Simulation summary

Calculations on PtZr₅P (Cc) with r2SCAN meta-GGA yield a calculated band-gap energy of 0.0 eV.

With r2SCAN+rVV10, we obtain for BaNi2Si2 (Cmcm) a formation energy from the elements of -0.6 eV atom⁻¹.

Calculations on OsPS (P2₁/c) with GGA-PBE yield a total magnetic moment per atom of 0.0 μB per atom.

With r2SCAN meta-GGA, we obtain for Mg₂RbPS (I4mm) an atomic volume of 26 A^3/atom.